First-principles data

Task: estimate the r2SCAN+rVV10 result for CsBaCl3 (Pnma).
Answer: formation energy -2.72 eV/atom